[AM05] MgYPd, (001)-oriented slab, ~13 Å thick, indexed on the ordered crystal's axes, outermost Y replaced by Lu: electron work function = 2.65 eV
[r²SCAN+rVV10] V₂Pd₃ (I4/mmm), substitutional Ni on the Pd site (next to 4 Pd and 8 V), 1/15 substitution: DOS near EF (about ±0.4 eV) = 0.932 states/eV per atom
[MACE-MPA-0 (machine-learned potential)] LaAg₄Al₂ (I4/mmm): formation enthalpy = -0.26 eV per atom
[BLYP] MgPd2Ga (Fm-3m), (110) surface, 8.7 Å film (remark: doubtful: it includes the strain energy of another functional's geometry): γ_surf = 0.61 J m⁻²
[HSE06 hybrid DFT] BaGdO3 (R-3c): degree of spin polarisation around EF = 99.99 %, highest spin moment of any atom = 6.791 μ_B
[r2SCAN meta-GGA] Nb₄W₃Mo₄, (110)-oriented slab, ~9 Å thick, indexed on the ordered crystal's axes, outermost W replaced by Co: total magnetic moment per atom = 0.12 μB/atom
[r²SCAN+rVV10] Sc₂PdCuAl₄(110) slab (Amm2), d_slab = 8.8 Å: DOS near EF (about ±0.2 eV) = 0.545 states/eV per atom
[HISS] LaNiGe (P63/mmc), (11-20) surface, 6.2 Å film: DOS near EF (about ±0.2 eV) = 0.719 states/eV per atom
[HSE06 hybrid DFT] Y₃ScIn₄, (110)-oriented slab, ca. 10 Å thick, outermost indium exchanged for aluminum: computed energy band gap = 0.00 eV
[SevenNet-l3i5 (machine-learned potential)] MgZr₄Zn (P4/mmm): softest optical mode frequency at q = 0 (negative if unstable) = 65.89 cm-1
[HSE06 hybrid DFT] LaAg5Zn7 (C2): DOS near EF (about ±0.4 eV) = 0.388 states/eV per atom
[HISS] Hf₃ZnGa₃(100) slab (C2/m), d_slab = 9.5 Å (remark: doubtful: it includes the strain energy of another functional's geometry): γ_surf = 1.95 J m⁻²
[HSE06 hybrid DFT] Fe₅Sn (C2/m): total magnetic moment per atom = 2.31 μB/atom
[SCAN0] CuTaVO₆ (P1) (remark: not the ground state): total magnetic moment per atom = 0.11 μB/atom
[HSE06 hybrid DFT] HfNb3V2N6 (P3m1), neutral V vacancy (site 1 of 2), 48-atom cell, from the pure elements (remark: doubtful: it includes the strain energy of another functional's geometry): ΔEf = 3.67 eV
[DFT-LDA] IrPd₃Ni₄Si₈ (Cm), neutral interstitial Pd, supercell size: 32 atoms, reference: pure elements (remark: doubtful: it includes the strain energy of another functional's geometry): ΔEf = -0.32 eV
[SCAN] Nb2RhAl3 (P63/mmc) (remark: doubtful: the average over energy may be far from the value at the Fermi level itself, and can even change the other way): DOS near EF (about ±0.4 eV) = 0.519 states/eV per atom
[r2SCAN meta-GGA] BaCu₃O₄ (Cmmm), substitutional Te on the Cu site (site 2 of 2), 1/12 substitution: cell parameter a = 5.538 Å, lattice parameter b = 11.14 Å, unit-cell parameter c = 3.948 Å, mean dopant-site bond length (CN = 4) = 1.987 Å, volumetric strain based on volume per atom = 1.913 %
[HSE06 hybrid DFT] CaMnF₆(001) slab (Fm3̄m), d_slab = 4.0 Å: computed energy band gap = 4.41 eV
[HSE06 hybrid DFT] ZnWN₂(112̄0) slab (P6₃/mmc), d_slab = 7.2 Å: nearest-neighbor distance averaged over all atoms = 1.914 Å, vertical distance between the film's topmost and bottommost nuclei = 6.410 Å, minimum nearest-neighbour distance = 1.867 Å
[r²SCAN+D3(BJ)] Rb₂ZnGeSe₄ (I4̄2m), substitutional Li on the Zn site, 1/4 substitution: substitution energy E_sub = 0.33 eV
[N12] Cr2CoGaO6 (R3): highest spin moment of any atom = 2.683 μ_B
[HSE06 hybrid DFT] Ca₅Mg₄Al (P4/mmm), neutral Al vacancy, calculated in a cell of 40 atoms: DOS near EF (about ±0.4 eV) = 0.644 states/eV per atom
[rev-vdW-DF2] Bi₃GaS₃TeSe₂ (Pm): average volume per atom = 28.1 Å³ per atom